Computed values

formula, space group, system, method, result
Li3LuBr6, C2, -, r2SCAN meta-GGA, formation energy per atom -1.87 eV/atom
NaNi16Pd16Si32, Cm, no spin, r2SCAN meta-GGA, mass density 6.72 g/cc; cohesive energy 4.87 eV/atom; DOS at the Fermi level 0.26 per eV per atom